First-principles data

slab of GaN with SiO2-covered polar faces, O atom (bonded to 1 Si at 1.62 Å and 1 Ga at 1.82 Å with an angle of 125°; 2.7 Å from the defect's centre; 1.0 Å into the amorphous SiO2 from the interface at the Ga face (0001) of GaN) at an O vacancy (charge 0; 0.7 Å into the amorphous SiO2 from the interface at the Ga face (0001) of GaN) in a stack / HSE06 ΔSCF (remark: atoms' shifts narrowly missed their lab check; one small model of the interface) / O 1s core-level shift (CLS) referenced to the same atom in the defect-free cell -0.32 eV